DFT results

Within RPBE on rescaled r2SCAN geometries, Cl trapped at a vacancy of Ti in TiAlN2 (space group I41/amd) (Cl next to 6 N and 3 Ti and 1 Al, one Al atom moved from its own site to a site of Ti) (remark: not checked against measurements; the small cell strains the interstitial, raising its energy; the lone vacancy reconstructs, with one Al atom moved from its own site to a site of Ti) is found to have an Eb of interstitial Cl to the vacancy (no ZPE, Eb > 0 for attraction) of 1.41 eV and an energy released when the vacancy captures an interstitial Cl atom (positive if exothermic, with r²SCAN zero-point correction) of 1.41 eV.

Within r²SCAN, the V_Nb–Cl complex in niobium(IV) carbide (NbC) (space group Fm-3m) (5 Nb and 9 C around the Cl atom, C of the host moved out of lattice position) (remark: not checked against measurements; the small cell strains the interstitial, raising its energy) is found to have an Eb of interstitial Cl to the vacancy (no ZPE, Eb > 0 for attraction) of 5.06 eV and an E_bind(Cl_i–vacancy) incl. ZPE (attraction positive) of 5.06 eV.

Cl trapped at a vacancy of Ti in Ti2AlC (space group P63/mmc) (Cl next to 3 Ti, one Al atom moved from its own site to a site of Ti) was studied in PBEsol on rescaled r2SCAN geometries (remark: not checked against measurements; the lone vacancy reconstructs, with one Al atom moved from its own site to a site of Ti), where its Eb of interstitial Cl to the vacancy (no ZPE, Eb > 0 for attraction) equals 3.58 eV and its energy released when the vacancy captures an interstitial Cl atom (positive if exothermic, with r²SCAN zero-point correction) equals 3.59 eV.

Within r2SCAN+rVV10 on rescaled r2SCAN geometries, the V_Hf–Cl complex in hafnium mononitride (HfN) (space group Fm-3m) (6 N and 4 Hf around the chlorine atom) (remark: not checked against measurements; the small cell strains the interstitial, raising its energy) is found to have an Eb of interstitial Cl to the vacancy (no ZPE, Eb > 0 for attraction) of 4.09 eV and an energy released when the vacancy captures an interstitial Cl atom (positive if exothermic, with r²SCAN zero-point correction) of 4.10 eV.